Simulation summary

Crystal & System & Method & Total spin population on the Rh atoms [electrons] & Total spin population on the Si atoms [electrons] \\
\hline
diamond cubic elemental silicon & interstitial Rh, q = +1, S = 1, ~T$_d$ & DD-PBE0 on HSE06 geometries & 0.67 & 1.33 \\